Calculated properties

formula & symmetry & system & functional & remark & result \\
\hline
Hf₂CaBaO₆ & Imm2, orthorhombic & V(O)× (site 3 of 3), relative to the pure elements, supercell of 30 atoms & DFT (r2SCAN) & - & formation energy E_f 7.02 eV \\
Cd₄MgO₅ & - & thin (001)-oriented layer, around 9 Å in thickness & hybrid DFT (HSE06) & - & theoretical band-gap energy 1.62 eV \\
Y₃Ge₂Si₂ & C2/m, monoclinic & - & PET-OMat-S (machine-learned potential) & - & volume 21.3 Å^3/atom \\
CaS2O6 & - & Sc substituting for Ca in a sheet, 1 in 4 & SevenNet-0 (machine-learned potential) & - & ΔE_sub -0.53 eV \\
FeYGe & I4/mmm, tetragonal & (100) surface plane, 4.0-Å-thick slab & hybrid DFT (HSE06) & doubtful & work function φ 3.37 eV \\
PtSnZrSe₃Te₃ & Cm, monoclinic & - & rev-vdW-DF2 & doubtful: it includes the strain energy of another functional's geometry & heat of formation -0.50 eV/atom \\
AuYSrSe₃ & P2₁/m, monoclinic & (010) surface plane, 6.1-Å-thick slab & DFT-PBEsol & - & specific surface energy 0.83 J/m2 \\
In3GaPAs3 & P1 & neutral As vacancy (next to 4 In), 32-atom cell, from the pure elements & MACE-MPA-0+D3(BJ) (machine-learned potential) & - & formation energy E_f 1.51 eV \\
ScOBr & - & sheet & hybrid DFT (HSE06) & - & electron affinity (EA) 3.24 eV \\
CaZr3N4 & P63/mmc & neutral N vacancy (next to 6 Zr), 48-atom cell, from the pure elements & hybrid DFT (HSE06) & doubtful: it includes the strain energy of another functional's geometry & formation energy E_f 3.37 eV \\
Sc₂BaS₃ & P3̄m1, trigonal & (112̄0) surface plane, 3.8-Å-thick slab & hybrid DFT (HSE06) & - & density of states within about 0.2 eV of the Fermi energy 0.365 states/eV per atom \\
MoAg₂Br₆ & - & nanosheet & HSE03 & - & highest spin moment of any atom 1.757 μB \\
magnesium metaniobate (MgNb₂O₆) & P2₁/c, monoclinic & Oᵢ×, relative to the pure elements, supercell of 36 atoms & hybrid DFT (HSE06) & doubtful: it includes the strain energy of another functional's geometry & formation energy E_f 1.77 eV \\
Ga₅InP₃Sb₃ & P1, triclinic & In(Sb)× (site 3 of 3), relative to the pure elements, supercell of 24 atoms & mBEEF & doubtful: it includes the strain energy of another functional's geometry & formation energy E_f 1.00 eV \\
BiRh₂La₅ & Fmmm, orthorhombic & - & DFT (r2SCAN) & - & cell parameter a 11.60 Å; b-axis lattice constant 11.60 Å; lattice parameter c 14.08 Å \\
NbHfPb₂O₆ & I4mm, tetragonal & Nb(Pb)×, 30-atom host supercell & MS2 & - & density of states within about 0.4 eV of the Fermi energy 0.286 states/eV per atom \\
SnRu₂La₂Si & P4mm, tetragonal & - & DFT (r2SCAN) & - & cell parameter a 4.420 Å; lattice parameter c 7.172 Å; density ρ 7.429 g/cm3; nearest-neighbor distance averaged over all atoms 2.712 Å; mean Sn–neighbor distance (4 nearest neighbors) 2.682 Å \\
Al₇P₂As₅ & I4̄m2, tetragonal & Be(Al) (site 2 of 4), sublattice concentration 1/14 & optB88-vdW & doubtful: it includes the strain energy of another functional's geometry & ΔE_sub 1.45 eV \\
Al₂GaN₃ & I4̄m2, tetragonal & (100) surface plane, 9.4-Å-thick slab & AM05 & doubtful: it includes the strain energy of another functional's geometry & specific surface energy 2.32 J/m2 \\
NiAl2O4 & I41/amd & Cr substituting for Al, 1 in 8 & DFT-PBEsol & - & ΔE_sub 2.86 eV \\
Ag₄Y₄SeS₃Te₄ & Pm, monoclinic & - & DFT-PBEsol & - & conduction-band effective mass 0.60 mₑ \\
Pb4S3Se & P2/m & - & hybrid DFT (HSE06) & - & theoretical widest band gap in the vicinity of the Fermi level 0.756 eV; theoretical energy of the lowest unoccupied state relative to the highest occupied state 0.756 eV \\
SnZr₄ & Imma, orthorhombic & Y(Zr) (11-fold site), with 12.5% yttrium & DFT-PBEsol & - & density of states within about 0.4 eV of the Fermi energy 1.137 states/eV per atom \\
Rh₃RuHf₄ & I4/mmm, tetragonal & (100) surface plane, 4.5-Å-thick slab & DFT (LDA) & - & theoretical band-gap energy 0.00 eV \\
Pd₇V & I4/mmm, tetragonal & (100) surface plane, 9.7-Å-thick slab & DFT (r2SCAN) & doubtful & total magnetic moment per atom 0.10 Bohr magnetons per atom \\
GeSi₈C & R3m, rhombohedral & (112̄0) surface plane, 3.7-Å-thick slab & DFT-PBEsol & - & IP 5.17 eV \\
TiAl₂SrO₆ & C2/c, monoclinic & - & TM & doubtful & reciprocal of the direction-averaged inverse hole effective mass 3.717 mₑ \\
MoNb₄Ge₃ & I4/mcm, tetragonal & - & DFT-PBEsol & without LO-TO splitting & highest Γ-point phonon frequency 309 cm⁻¹ \\
yttrium triiodide (YI₃) & R3̄, rhombohedral & nanosheet, number of layers: 2 & DFT (LDA) & - & IP 6.74 eV \\
kesterite-type copper zinc tin selenide & - & Cr(Sn), with 12.5% chromium & DFT (LDA) & doubtful: the run may have ended in a false, metastable or unconverged electronic or spin state & total spin moment per cell 0.000 μB; highest spin moment of any atom 0.000 μB \\
Al₃ZnRu₂ & P4/mmm, tetragonal & (101) surface plane, 5.8-Å-thick slab & hybrid DFT (HSE06) & - & density of states within about 0.2 eV of the Fermi energy 0.397 states/eV per atom \\
Cu2Sb-type manganese aluminum germanide & P4/nmm, tetragonal & (100) surface plane, 5.8-Å-thick slab & DFT-PBEsol & - & nearest-neighbor distance averaged over all atoms 2.483 Å; slab thickness d between the centres of the outermost atoms 4.143 Å; minimum atomic pair distance r_min 2.439 Å \\